First-principles data

According to r²SCAN, an O atom (bonded to 2 In and 1 Ga; 2.69 Å from the defect) at interstitial H (charge -1; as H on metal; nearest metals Ga at 1.6 Å, In at 2.1 Å, Ga at 3.0 Å, Ga at 3.1 Å and Ga at 3.4 Å) in amorphous In-Ga-O with In:Ga = 2:1 (remark: not checked against measurements; a learned potential made the glass; usually not the lowest form at this charge; without the cell's charged background, about 0.2 eV higher per unit of positive charge; with the core hole its sign may differ) has an O 1s binding energy shift in the initial-state approximation, relative to the O mean in the pristine film of -0.69 eV and an initial-state O 1s core-level binding energy shift relative to the same atom in the defect-free structure of -0.12 eV. At the r²SCAN level, an O atom (bonded to 2 Ga and 1 Zn; 3.51 Å from the defect) at interstitial H (charge -1; as H on metal; nearest metals Ga at 1.5 Å, Zn at 2.1 Å, Ga at 2.7 Å, Zn at 2.9 Å and Ga at 3.1 Å) in amorphous Ga-Zn-O with Ga:Zn = 1:1 (remark: not checked against measurements; a learned potential made the glass; usually not the lowest form at this charge; includes a lasting rearrangement of the glass; without the cell's charged background, about 0.2 eV higher per unit of positive charge; with the core hole its sign may differ) shows an O 1s binding energy shift in the initial-state approximation, relative to the O mean in the pristine film of -0.26 eV and an initial-state O 1s core-level binding energy shift relative to the same atom in the defect-free structure of -0.41 eV. At the r²SCAN level, an O atom (bonded to 4 Zn; 3.65 Å from the defect) at an O vacancy holding one H (charge +1; as H on metal; the missing O was bonded to 1 In and 3 Zn; nearest metals In at 1.8 Å, Zn at 2.1 Å, Zn at 2.2 Å, Zn at 2.2 Å and In at 3.3 Å) in amorphous In-Zn oxide (In:Zn = 1:3) (remark: not checked against measurements; a learned potential made the glass; without the cell's charged background, about 0.2 eV higher per unit of positive charge; with the core hole its sign may differ) shows an O 1s binding energy shift in the initial-state approximation, relative to the O mean in the pristine film of 0.10 eV and an initial-state O 1s core-level binding energy shift relative to the same atom in the defect-free structure of 0.07 eV. At the r²SCAN level, an O atom (bonded to 3 In and 1 Ga; 2.85 Å from the defect) at interstitial H (charge +1; as a hydroxyl; nearest metals Ga at 2.4 Å, In at 2.6 Å, In at 2.6 Å, In at 2.7 Å and In at 2.9 Å) in amorphous In-Ga-O with In:Ga = 1:1 (remark: not checked against measurements; a learned potential made the glass; without the cell's charged background, about 0.2 eV higher per unit of positive charge; with the core hole its sign may differ) shows an O 1s binding energy shift in the initial-state approximation, relative to the O mean in the pristine film of -0.03 eV and an initial-state O 1s core-level binding energy shift relative to the same atom in the defect-free structure of 0.14 eV. According to r²SCAN, an O atom (bonded to 2 In and 1 Ga; 2.75 Å from the defect) at an O vacancy with one H 2.3 Å away (charge -1; as H on metal; the missing O was bonded to 1 In, 1 Ga and 1 Zn; the metals nearest to the vacant site are Ga at 1.6 Å, In at 1.8 Å, Zn at 2.6 Å, Zn at 2.9 Å and Ga at 3.4 Å) in a-InGaZnO (In:Ga:Zn = 2:1:1) (remark: not checked against measurements; a learned potential made the glass; metals trap two of the electrons, and in HSE06 such forms are almost never as stable as charge +1; without the cell's charged background, about 0.2 eV higher per unit of positive charge; with the core hole its sign may differ) has an O 1s binding energy shift in the initial-state approximation, relative to the O mean in the pristine film of -0.43 eV and an initial-state O 1s core-level binding energy shift relative to the same atom in the defect-free structure of -0.15 eV. According to r²SCAN, an O atom (bonded to 1 Ga and 2 Zn; 3.96 Å from the defect) at an O vacancy holding one H (charge -1; as H on metal; the missing O was bonded to 3 Ga; nearest metals Ga at 1.6 Å, Ga at 1.7 Å, Ga at 2.1 Å, Ga at 3.2 Å and Ga at 3.6 Å) in amorphous Ga-Zn oxide (Ga:Zn = 5:1) (remark: not checked against measurements; a learned potential made the glass; metals trap two of the electrons; without the cell's charged background, about 0.2 eV higher per unit of positive charge; with the core hole its sign may differ) has an O 1s binding energy shift in the initial-state approximation, relative to the O mean in the pristine film of -0.27 eV and an initial-state O 1s core-level binding energy shift relative to the same atom in the defect-free structure of 0.01 eV. According to r²SCAN, an O atom (bonded to 1 In and 2 Ga; to 2 In and 2 Ga without the defect; 3.20 Å from the defect) at an O vacancy holding two H (charge 0; as two H on metals; the missing O was bonded to 2 In and 1 Ga; nearest metals Ga at 1.9 Å, Ga at 2.7 Å, In at 2.9 Å, Ga at 3.2 Å and In at 3.3 Å) in amorphous In-Ga-O with In:Ga = 1:2 (remark: not checked against measurements; a learned potential made the glass; with the core hole its sign may differ) has an O 1s binding energy shift in the initial-state approximation, relative to the O mean in the pristine film of -0.98 eV and an initial-state O 1s core-level binding energy shift relative to the same atom in the defect-free structure of -0.42 eV. According to r²SCAN, an O atom (bonded to 2 Ga and 1 Zn; 2.64 Å from the defect) at an O vacancy holding one H (charge +1; as H on metal; the missing O was bonded to 2 Ga and 1 Zn; nearest metals Ga at 1.7 Å, Ga at 2.2 Å, Zn at 2.7 Å, Ga at 2.9 Å and Ga at 3.5 Å) in a-InGaZnO (In:Ga:Zn = 1:4:1) (remark: not checked against measurements; a learned potential made the glass; without the cell's charged background, about 0.2 eV higher per unit of positive charge; with the core hole its sign may differ) has an O 1s binding energy shift in the initial-state approximation, relative to the O mean in the pristine film of 0.13 eV and an initial-state O 1s core-level binding energy shift relative to the same atom in the defect-free structure of 0.53 eV.